First-principles data

TaWS$_{8}$ (space group P422) was studied in PET-OMat-S (machine-learned potential), where its elastic constant C$_{44}$ equals 38.23 GPa.
Within PET-MAD-S 1.6+D3(BJ) (machine-learned potential), Hg5S3Se2 (space group R3m) is found to have an elastic constant C$_{44}$ of 10.04 GPa.
ScV$_{2}$N$_{2}$Br (space group P$\bar{6}$m2) was studied in PET-OMat-S (machine-learned potential), where its elastic constant C$_{44}$ equals 62.54 GPa, its Hill-averaged Poisson ratio equals 0.191, its longitudinal sound velocity v$_{l}$ (polycrystalline) equals 6.693 km s⁻¹, its transverse sound velocity v$_{t}$ of the polycrystalline aggregate equals 4.136 km s⁻¹ and its Debye temperature from elastic constants equals 573.5 K.
Within PET-OMAD-S (machine-learned potential), ordered Sc$_{0.4}$Ga$_{0.4}$Al$_{0.2}$N (space group I$\bar{4}$m2) is found to have an elastic constant C$_{44}$ of 73.28 GPa.
AlB$_{4}$Sb$_{5}$ (space group R3m) was studied in PET-MAD-S 1.6 (machine-learned potential), where its elastic constant C$_{44}$ equals 51.25 GPa.
Within MACE-MPA-0 (machine-learned potential), ordered Ge$_{1.5}$Sn$_{1.5}$N$_{4}$ (space group P$\bar{6}$) is found to have an elastic constant C$_{44}$ of 38.71 GPa, a Hill-averaged Poisson ratio of 0.327, a calculated Vickers hardness (empirical relation) of 7.153 GPa, a longitudinal sound velocity v$_{l}$ (polycrystalline) of 5.764 km s⁻¹, a transverse sound velocity v$_{t}$ of the polycrystalline aggregate of 2.925 km s⁻¹ and a Debye temperature from elastic constants of 398.5 K.
Within SevenNet-l3i5 (machine-learned potential), Ba3HfSn2O9 (space group P-3m1) is found to have an elastic constant C$_{44}$ of 93.31 GPa.
Within SevenNet-l3i5 (machine-learned potential), ZnIn$_{2}$GeO$_{6}$ (space group R$\bar{3}$) is found to have an elastic constant C$_{44}$ of 47.79 GPa, a Hill-averaged Poisson ratio of 0.304, a longitudinal sound velocity v$_{l}$ (polycrystalline) of 5.602 km s⁻¹, a transverse sound velocity v$_{t}$ of the polycrystalline aggregate of 2.971 km s⁻¹ and a Debye temperature from elastic constants of 436.2 K.
Within LAK, Al (space group Fm$\bar{3}$m) is found to have an elastic constant C$_{44}$ of 52.57 GPa. In the lab, it shows a C44 of 28.4 GPa (cubic, single crystal).
Within EAM (force field), W$_{4}$CoNi (space group R$\bar{3}$m) (remark: doubtful: it relaxed to a cell whose proportions differ from the given one's by over 8%) is found to have an elastic constant C$_{44}$ of 42.82 GPa, a Hill-averaged Poisson ratio of 0.404, a longitudinal sound velocity v$_{l}$ (polycrystalline) of 4.306 km s⁻¹, a transverse sound velocity v$_{t}$ of the polycrystalline aggregate of 1.726 km s⁻¹ and a Debye temperature from elastic constants of 226.5 K.
Within PBE, pyrophanite (MnTiO$_{3}$) (space group R$\bar{3}$) is found to have an elastic constant C$_{44}$ of 45.70 GPa, a maximum spin magnetic moment on a single atom of 3.954 μ_B, a Hill-averaged Poisson ratio of 0.335, a longitudinal sound velocity v$_{l}$ (polycrystalline) of 7.210 km s⁻¹, a transverse sound velocity v$_{t}$ of the polycrystalline aggregate of 3.595 km s⁻¹ and a Debye temperature from elastic constants of 540.6 K. Experimentally, MnTiO3 (R-3) has an ordered moment of 4.55 μB (I, for Mn, neutron diffraction).
Within SevenNet-l3i5+D3(BJ) (machine-learned potential), ordered Mg$_{0.5}$Zn$_{0.5}$Se (space group P3m1) is found to have an elastic constant C$_{44}$ of 11.89 GPa.
Within PET-MAD-S 1.6 (machine-learned potential), GeCuPF (space group P4/mmm) is found to have an elastic constant C$_{44}$ of 29.90 GPa, a Hill-averaged Poisson ratio of 0.288, a longitudinal sound velocity v$_{l}$ (polycrystalline) of 5.332 km s⁻¹, a transverse sound velocity v$_{t}$ of the polycrystalline aggregate of 2.907 km s⁻¹ and a Debye temperature from elastic constants of 392.6 K.
Within SevenNet-l3i5+D3(BJ) (machine-learned potential), Ge5SnN8 (space group I-4) is found to have an elastic constant C$_{44}$ of 118.6 GPa.
Within PBEsol, AuAg$_{2}$Sn (space group P$\bar{6}$m2) is found to have an elastic constant C$_{44}$ of 7.45 GPa, an intraband plasma frequency ω$_{p}$ (isotropic average) of 8.351 eV, a basal-plane Drude plasma energy ħω_p of 8.807 eV, an unscreened plasma frequency along c of 7.357 eV, a direction-averaged ρλ of 9.186 10⁻¹⁶ Ω m² and an in-plane ρλ product of 8.175 10⁻¹⁶ Ω m².
Within GFN1-xTB (tight binding), ordered AlP$_{0.5}$As$_{0.25}$Sb$_{0.25}$ (space group P$\bar{4}$2m) is found to have an elastic constant C$_{44}$ of 23.94 GPa, a Hill-averaged Poisson ratio of 0.327, a calculated Vickers hardness (empirical relation) of 3.575 GPa, a longitudinal sound velocity v$_{l}$ (polycrystalline) of 5.190 km s⁻¹, a transverse sound velocity v$_{t}$ of the polycrystalline aggregate of 2.629 km s⁻¹ and a Debye temperature from elastic constants of 312.1 K.
LiMg$_{2}$Ag (space group Fm$\bar{3}$m) was studied in vdW-DF-C09, where its elastic constant C$_{44}$ equals 48.14 GPa, its Hill-averaged Poisson ratio equals 0.255, its longitudinal sound velocity v$_{l}$ (polycrystalline) equals 4.838 km s⁻¹, its transverse sound velocity v$_{t}$ of the polycrystalline aggregate equals 2.773 km s⁻¹ and its Debye temperature from elastic constants equals 349.5 K.
Mg3Ag2Te4 (space group P-43m) was studied in PBEsol, where its elastic constant C$_{44}$ equals 13.65 GPa, its Hill-averaged Poisson ratio equals 0.382, its longitudinal sound velocity v$_{l}$ (polycrystalline) equals 3.365 km s⁻¹, its transverse sound velocity v$_{t}$ of the polycrystalline aggregate equals 1.472 km s⁻¹ and its Debye temperature from elastic constants equals 158.9 K.
Within PBE, fcc Pt is found to have an elastic constant C$_{44}$ of 74.18 GPa. As measured, Pt (Fm-3m) has a C44 of 77 GPa (fcc).
TaWC (space group P3m1) was studied in PET-OMat-S (machine-learned potential), where its elastic constant C$_{44}$ equals 113.3 GPa, its Hill-averaged Poisson ratio equals 0.297, its longitudinal sound velocity v$_{l}$ (polycrystalline) equals 5.279 km s⁻¹, its transverse sound velocity v$_{t}$ of the polycrystalline aggregate equals 2.837 km s⁻¹ and its Debye temperature from elastic constants equals 398.2 K.
Within PET-MAD-S 1.6 (machine-learned potential), Ga$_{3}$PAsSb (space group P3m1) (cell parameters taken from In$_{3}$PAsSb) is found to have an elastic constant C$_{44}$ of 28.08 GPa.
ordered GeS$_{0.75}$Te$_{0.25}$ (space group R$\bar{3}$m) was studied in PET-OMAD-S (machine-learned potential), where its elastic constant C$_{44}$ equals 58.22 GPa, its Hill-averaged Poisson ratio equals 0.270, its longitudinal sound velocity v$_{l}$ (polycrystalline) equals 4.656 km s⁻¹, its transverse sound velocity v$_{t}$ of the polycrystalline aggregate equals 2.615 km s⁻¹ and its Debye temperature from elastic constants equals 316.0 K.
Y$_{2}$GaAl$_{2}$N$_{5}$ (space group R3m) was studied in PET-OMAD-S (machine-learned potential), where its elastic constant C$_{44}$ equals 21.22 GPa, its Hill-averaged Poisson ratio equals 0.353, its longitudinal sound velocity v$_{l}$ (polycrystalline) equals 6.663 km s⁻¹, its transverse sound velocity v$_{t}$ of the polycrystalline aggregate equals 3.174 km s⁻¹ and its Debye temperature from elastic constants equals 446.4 K.
ordered In$_{0.5}$Al$_{0.5}$Hf$_{0.5}$Zr$_{1.5}$N (space group P3m1) was studied in SevenNet-0 (machine-learned potential), where its elastic constant C$_{44}$ equals 47.81 GPa.